Computed values

| Compound | Symmetry | Case | Functional | Wavenumber of the lowest-lying optical phonon at the Brillouin zone centre (negative if imaginary) [cm-1] |
|---|---|---|---|---|
| NbRu3Si4 | R3, No. 146 | same cell size and shape as NbCo3Si4 | DFT-PBEsol | 172.1 |